Formula  Symmetry  Method  Remark  Mixing enthalpy with respect to I4/mmm YTa₂Ge₂ and I4/mmm YNb₂Ge₂ [meV per atom]
YTaNbGe₂  F222, No. 22  SOGGA  doubtful: it includes the strain energy of another functional's geometry  -0.206